DFT results

DD-r2SCAN predicts that the Ba_Hf–F_O complex in monoclinic HfO2 (oxygen site having 3 hafnium neighbours, mean distance 2.08 Å, excess of spin-up over spin-down worth 1 μB at charge +2 and 0 μB at charge +1) (remark: the host itself traps this carrier about as well) has a transition level above valence band (+2/+1) of 0.99 eV and a transition level below conduction band (+2/+1) of 5.59 eV.
HSE gives an O vacancy near the interface of amorphous Al2O3 on β-Ga2O3(-201) (1.1 Å into the β-Ga2O3 from interface 1, at a site bonded to 3 Ga) (remark: one site in one model; shallow levels aren't counted) a stable charge with the Fermi level at the VBM of β-Ga2O3 of 2 e and a stable charge with the Fermi level at the CBM of β-Ga2O3 of 0.00 e.
rev-vdW-DF2 predicts that the reaction CN* → C* + N* on Ir(211) precovered with 3.7 CHC per nm² (slab cell with a surface area of 1.09 nm²) (remark: not checked against measurements; the search may have missed a lower arrangement of the layer) has a reaction energy (each species adsorbed separately) of 0.58 eV.
HSE06 on r2SCAN geometries predicts that a Zn atom (bonded to 4 O; 3.98 Å from the defect) at an O vacancy with one H 2.9 Å away (charge -1; as H on metal; the missing O was bonded to 3 In and 1 Zn; the metals nearest to the vacant site are In at 1.9 Å, In at 2.1 Å, Zn at 2.2 Å, In at 2.2 Å and In at 3.6 Å) in amorphous mixed oxide of indium, gallium and zinc in the atomic proportions 4:1:1 (remark: such values missed their lab check; a learned potential made the glass; it may ionize in a larger cell; metals trap two of the electrons, and in HSE06 such forms are almost never as stable as charge +1) has a quadrupole coupling C_Q of ⁶⁷Zn of -16.2 MHz.
RPBE//r2SCAN+rVV10 gives the reaction AsH3(g) → AsH2* + H* (dissociative adsorption; AsH2 goes to the Ga atom and H to the N atom) at two bonded surface atoms (bare Ga and bare N) on clean GaN(11-20) (1.14 nm² cell) (remark: not checked against measurements) an adsorption energy before reaction (negative if bound) of -0.17 eV and a reaction energy (from the separated reactants to the product) of -1.07 eV.
r²SCAN gives fluorine replacing sulfur at the intrinsic stacking fault on the (111) plane in cubic ZnS (space group F-43m, cubic) (in the q = +1 charge state) a Bader charge of F (on the site nearest the fault plane) of -0.80 e, a distance from F to its nearest atom (on the site nearest the fault plane) of 2.189 Å, a Bader charge of F (far from the fault) of -0.80 e and a distance from F to its nearest atom (far from the fault) of 2.052 Å.
rev-vdW-DF2 on r2SCAN+rVV10 geometries predicts that the reaction Si-O + CH3OH → Si-OCH3 + H-O of one molecule with one Si-O bond in a-HfSiO4 (lowest identified by screening such bonds) (remark: barely checked against measurements; a learned potential made the glass; probably about 0.2 eV too low, to judge by coupled cluster on molecules; the search is unsure in glasses with a metal; the molecule may have easier ways to react; the attacked bond doesn't fully break) has a transition-state energy (relative to the free gas and the empty glass) of 0.44 eV.
ωB97M-V/SMD//B3LYP-D4 with no outer waters predicts that the aqueous conversion of [WO2(C3H3O4)2(OH)]⁻ (distorted octahedral, singlet, ligand bound by 3 carboxyl O, protonated at carboxyl O ×2) to [WO2(C3H2O4)(C3H3O4)]⁻ (octahedral, singlet, ligand bound by 4 carboxyl O, protonated at carboxyl O) (balanced by liquid water; ligand, in any protonation state: malonate) (remark: not checked against measurements) has a standard Gibbs energy change at 25 °C of -4.2 kJ/mol.
ωB97X-D3(BJ) gives the bimolecular oxidative-addition reaction between Mo(C6H6)(CO)2(g) and HI(g) producing MoH(C6H6)I(CO)2(g) (remark: the path may end in a higher isomer of the product) a Hirshfeld charge on the Mo in the product of 0.27 e.
r²SCAN predicts that Si on C's site next to interstitial O in 4H-SiC (space group P63mc) (in its lowest form at each charge) (remark: not checked against measurements) has a relaxation volume (charge 0) of 23.1 Å³, a slope of the formation energy with tensile biaxial strain in the (001) plane (charge 0) of -649 meV/%, a slope of the formation energy with tensile strain under uniaxial stress along [100] (charge 0, minimum over orientations) of -322 meV/% and a slope of the formation energy with tensile strain under uniaxial stress along [100] (charge 0, maximum over orientations) of -176 meV/%.
r2SCAN+rVV10 gives polar orthorhombic (Pca21) Hf0.25Zr0.75O2 with Ca on 6.25% of the cation sites and compensating vacancies on 3.12% of the O sites (zero stress, single Zr23Hf7Ca2O62 SQS, homogeneous polarization switching via Pbcm, O ions crossing the cation planes) (remark: not checked against measurements) a switching barrier of 133.7 meV per formula unit, an energy of the reversed state relative to the start, with the dopants left in place of 0.3 meV per formula unit and a spontaneous polarization (half the charge switched along c) of 63.9 μC/cm².
r2SCAN+rVV10 predicts that Si on W's site beside a vacancy of Se in free-standing monolayer 2H-WSe2 (remark: not checked against measurements) has a formation energy when neutral (from diamond-structure Si, bcc W and solid Se) of 4.93 eV.